## HfSnTi2O8 (hafnium tin titanium oxide) in P2, #3
r2SCAN results
formation energy: -3.03 eV per atom

## HZO in Pmmn, #59
PBE results
remark: doubtful: it includes the strain energy of another functional's geometry
formation energy: -3.48 eV per atom

## Ge5Sn7 in P3m1, #156
r2SCAN results
formation energy: 0.09 eV per atom

## HoFe2Sn2 in I4/mmm
PBEsol results
formation energy: -0.13 eV per atom

## Ni2Pt2SiGe3 in Pm, #6
PBEsol results
formation energy: -0.50 eV per atom

## Sr2ZrSnO6 (strontium zirconium tin oxide) in P4mm, #99
MACE-MPA-0 (machine-learned potential) results
formation energy: -2.85 eV per atom

## Re4SSe5Te2 in Pm
MACE-MPA-0 (machine-learned potential) results
remark: doubtful: it includes the strain energy of another functional's geometry
formation energy: -0.17 eV per atom

## TaWC2 (tantalum tungsten carbide) in P4/mmm, #123
PET-OMat-S (machine-learned potential) results
formation energy: -0.17 eV per atom